Computed values

r2SCAN meta-GGA gives Cu2Sb-type AlMnGe(001) surface in P4/nmm, #129 (17.5 Å thick film) a density of states N(E) averaged over approximately EF ± 0.2 eV of 0.469 states/eV per atom, a spin polarization near the Fermi level of -4.31 % and a maximum site-projected spin moment of 3.081 μB. DFT (PBE) predicts that a slab model of the (0001) surface of Pb (thickness: approx. 15 Å) has a density of states N(E) averaged over approximately EF ± 0.2 eV of 0.699 states/eV per atom. r2SCAN meta-GGA predicts that InNi2La2(100) surface in P4/mbm, #127 (3.8 Å thick film) (remark: doubtful) has a density of states N(E) averaged over approximately EF ± 0.2 eV of 0.677 states/eV per atom. r2SCAN meta-GGA predicts that RuO2(100) surface in P42/mnm, #136 (4.5 Å thick film) has a density of states N(E) averaged over approximately EF ± 0.2 eV of 0.857 states/eV per atom. vdW-DF2 gives a two-dimensional crystal of B2CTe in P3m1, #156 (3 monolayers) (remark: doubtful: differences from other cells or methods may come from unequal k-meshes, smearings or other settings) a density of states N(E) averaged over approximately EF ± 0.2 eV of 0.233 states/eV per atom. optB88-vdW predicts that the (010) surface of CrTiHfN3 in Imm2 (6.5 Å film) has a density of states N(E) averaged over approximately EF ± 0.2 eV of 0.381 states/eV per atom, a spin polarization near the Fermi level of -4.77 % and a maximum site-projected spin moment of 3.077 μB. DFT (PBEsol) gives Ag3Zn(0001) surface in P63/mmc, #194 (4.6 Å thick film) (remark: doubtful) a density of states N(E) averaged over approximately EF ± 0.2 eV of 0.410 states/eV per atom. PBE+D3(BJ) predicts that a two-dimensional crystal of PtSeTe in P3m1, #156 (4 monolayers) has a density of states N(E) averaged over approximately EF ± 0.2 eV of 0.306 states/eV per atom. PW91 predicts that fcc Ti(001) surface (12.3 Å thick film) has a density of states N(E) averaged over approximately EF ± 0.2 eV of 2.128 states/eV per atom. DFT (PBE) gives TiNb2CN2 in P-3m1 a density of states N(E) averaged over approximately EF ± 0.2 eV of 0.434 states/eV per atom. rev-vdW-DF2 predicts that the (100) surface of Li2AgCd in F-43m (9.2 Å film) (remark: doubtful) has a density of states N(E) averaged over approximately EF ± 0.2 eV of 0.522 states/eV per atom. PBE+D3(BJ) predicts that Sn2TiSe6 in C2/m, #12 has a density of states N(E) averaged over approximately EF ± 0.2 eV of 0.293 states/eV per atom. optB88-vdW gives CuNiHf2 in Amm2, #38 a density of states N(E) averaged over approximately EF ± 0.2 eV of 0.963 states/eV per atom and a Fermi-surface average of vF of 2.221 10⁵ m/s. DFT (PBEsol) predicts that NiPtGe2(010) surface in Pmc21, #26 (18.2 Å thick film) has a density of states N(E) averaged over approximately EF ± 0.2 eV of 0.448 states/eV per atom. DFT (PBEsol) predicts that IrRuGeSi(110) surface in P4mm, #99 (4.1 Å thick film) has a density of states N(E) averaged over approximately EF ± 0.2 eV of 0.911 states/eV per atom. r2SCAN meta-GGA gives NiCoFe(100) surface in I4mm, #107 (4.9 Å thick film) a density of states N(E) averaged over approximately EF ± 0.2 eV of 0.913 states/eV per atom, a spin polarization near the Fermi level of -64.49 % and a maximum site-projected spin moment of 3.054 μB. r2SCAN meta-GGA gives SnSiGe2 in R3m, #160 (remark: doubtful) a density of states N(E) averaged over approximately EF ± 0.2 eV of 0.022 states/eV per atom. PW91 predicts that the (0001) surface of ScHf3 in P63/mmc (7.6 Å film) has a density of states N(E) averaged over approximately EF ± 0.2 eV of 1.878 states/eV per atom. WC predicts that a (0001) film of Mg3Cd (about 10 Å thick, with Pb for the outermost Cd) (remark: doubtful) has a density of states N(E) averaged over approximately EF ± 0.2 eV of 0.373 states/eV per atom. vdW-DF-cx predicts that SnHfS3Se in Cm, #8 (remark: doubtful) has a density of states N(E) averaged over approximately EF ± 0.2 eV of 0.114 states/eV per atom. DFT (PBEsol) predicts that a slab model of the (110) surface of BiPb (thickness ≈ 12 Å, indexed as {100} in the underlying cubic cell, Ga substituted for the outermost Pb) (remark: doubtful) has a density of states N(E) averaged over approximately EF ± 0.2 eV of 0.458 states/eV per atom. DFT (PBE) predicts that the (10-10) surface of sederholmite (NiSe) (12.5 Å thick film) has a density of states N(E) averaged over approximately EF ± 0.2 eV of 0.632 states/eV per atom. PW91 gives Al3Cu2(0001) surface in P-3m1, #164 (10.0 Å thick film) (remark: doubtful) a density of states N(E) averaged over approximately EF ± 0.2 eV of 0.369 states/eV per atom. DFT (PBE) predicts that Mo2N(11-20) surface in R-3m, #166 (5.8 Å thick film) has a density of states N(E) averaged over approximately EF ± 0.2 eV of 0.730 states/eV per atom. RPBE+D3 predicts that Al2Lu2GeSi(100) surface in Imm2, #44 (7.9 Å thick film) has a density of states N(E) averaged over approximately EF ± 0.2 eV of 0.442 states/eV per atom. DFT (PBEsol) predicts that a slab model of the (11-20) surface of CdAu (roughly 8 Å in thickness, outermost Cd sites occupied by In) (remark: doubtful) has a density of states N(E) averaged over approximately EF ± 0.2 eV of 0.311 states/eV per atom. DFT (PBE) gives NbTaC2(11-20) surface in P-6m2, #187 (7.6 Å thick film) a density of states N(E) averaged over approximately EF ± 0.2 eV of 0.398 states/eV per atom. LDA (VWN) gives TiSi(010) surface in Cmmm, #65 (4.1 Å thick film) a density of states N(E) averaged over approximately EF ± 0.2 eV of 0.540 states/eV per atom. DFT (PBE) predicts that Pt2SSe2Te(010) surface in Cm, #8 (5.7 Å thick film) has a density of states N(E) averaged over approximately EF ± 0.2 eV of 0.361 states/eV per atom. DFT (PBE) gives the (11-20) surface of MnCoPb in P63/mmc (6.7 Å film) a density of states N(E) averaged over approximately EF ± 0.2 eV of 1.143 states/eV per atom, a spin polarization near the Fermi level of -49.66 % and a maximum site-projected spin moment of 3.635 μB. DFT (PBEsol) predicts that CrB-type YGe(110) surface (12.0 Å thick film) has a density of states N(E) averaged over approximately EF ± 0.2 eV of 0.656 states/eV per atom. DFT (PBEsol) gives Re4KRbAs4 in C2/m, #12 a density of states N(E) averaged over approximately EF ± 0.2 eV of 0.488 states/eV per atom.